the reaction cyclo[C(C(C)(CH3))CHCC(CH2)CHCH]* + O* → cyclo[C(C(C)(CH3))CCC(CH2)CHCH]* + OH* on Ru(0001) by rev-vdW-DF2 (remark: the barrier may be too low, as DFT didn't follow the whole path) → C-H bond length in the transition state (breaking bond) 2.36 angstrom, d(H–O) at the transition state for the incipient bond 0.98 angstrom, magnitude of the imaginary frequency at the transition state in the rigid-slab approximation 156 cm^-1, net adsorbate charge at the transition state from Bader analysis -1.83 e, ZPVE correction to the forward barrier height -0.07 eV
CH3OH(a) → CH2OH(a) + H(a) on NiSi(111)-Ni/Si by rev-vdW-DF2 → C-H bond length in the transition state (breaking bond) 1.56 angstrom, magnitude of the imaginary frequency at the transition state in the rigid-slab approximation 1129 cm^-1, net adsorbate charge at the transition state from Bader analysis -0.29 e, ZPVE correction to the forward barrier height -0.17 eV
dissociation of adsorbed cyclo[CH(CH2CH3)CH2CH2CH2CH2] into cyclo[C(CH2CH3)CH2CH2CH2CH2]* and H* on Rh(211) by rev-vdW-DF2 → C-H bond length in the transition state (breaking bond) 1.49 angstrom, magnitude of the imaginary frequency at the transition state in the rigid-slab approximation 857 cm^-1, net adsorbate charge at the transition state from Bader analysis 0.10 e, ZPVE correction to the forward barrier height -0.15 eV
surface step CCH2CHC* + O* → CCHCHC* + OH* on the (211) face of iridium by rev-vdW-DF2 → C-H bond length in the transition state (breaking bond) 1.43 angstrom, d(H–O) at the transition state for the incipient bond 1.23 angstrom, magnitude of the imaginary frequency at the transition state in the rigid-slab approximation 1476 cm^-1, net adsorbate charge at the transition state from Bader analysis -1.14 e, ZPVE correction to the forward barrier height -0.14 eV
the reaction CH2CHCH* → CHCHCH* + H* on N/Ti-terminated TiN(100) by rev-vdW-DF2 → C-H bond length in the transition state (breaking bond) 1.51 angstrom, magnitude of the imaginary frequency at the transition state in the rigid-slab approximation 1162 cm^-1, net adsorbate charge at the transition state from Bader analysis -0.24 e, ZPVE correction to the forward barrier height -0.07 eV
CCHC(C)O(a) → CCC(C)O(a) + H(a) on the Mo(110) facet by rev-vdW-DF2 → C-H bond length in the transition state (breaking bond) 1.55 angstrom, magnitude of the imaginary frequency at the transition state in the rigid-slab approximation 1051 cm^-1, net adsorbate charge at the transition state from Bader analysis -2.55 e, ZPVE correction to the forward barrier height -0.16 eV
surface step W(CH3)* + O* → W(CH2)* + OH* on the (110) face of tungsten by rev-vdW-DF2 → C-H bond length in the transition state (breaking bond) 1.67 angstrom, d(H–O) at the transition state for the incipient bond 1.16 angstrom, magnitude of the imaginary frequency at the transition state in the rigid-slab approximation 1078 cm^-1, net adsorbate charge at the transition state from Bader analysis -1.24 e, ZPVE correction to the forward barrier height -0.13 eV
elementary step acac* → CH3C(O)CHC(CH2)O* + H* on Al3Sc(111) terminated by both Al and Sc, acac: acetylacetonate by rev-vdW-DF2 → C-H bond length in the transition state (breaking bond) 1.53 angstrom, magnitude of the imaginary frequency at the transition state in the rigid-slab approximation 1138 cm^-1, net adsorbate charge at the transition state from Bader analysis -2.15 e, ZPVE correction to the forward barrier height -0.18 eV
loss of one H atom from adsorbed 2,4-pentanedionate to give CH3C(O)CHC(CH2)O(a) and H(a) on Cu(111), acac: acetylacetonate by rev-vdW-DF2 → C-H bond length in the transition state (breaking bond) 1.68 angstrom, magnitude of the imaginary frequency at the transition state in the rigid-slab approximation 902 cm^-1, net adsorbate charge at the transition state from Bader analysis -0.92 e, ZPVE correction to the forward barrier height -0.19 eV